Simulation summary

harmonic transition-state theory on r2SCAN+rVV10//rev-vdW-DF2 gives the surface reaction BH2OCH(CH2N(CH3)2)(CH3)(ads) → BHOCH(CH2N(CH3)2)(CH3)(ads) + H(ads) on Cu(111) (remark: the same calculation in rev-vdW-DF2 missed its lab check on barriers) a log10 of the forward rate constant in s⁻¹ (200 °C) of 10.8, a log10 of the forward rate constant in s⁻¹ (300 °C) of 11.2, a log10 of the forward rate constant in s⁻¹ (400 °C) of 11.5, a log10 of the backward rate constant in s⁻¹ (300 °C, per site at unit coverages) of 10.3 and a log10 of the reaction probability per collision from the gas (300 °C) of 0.0.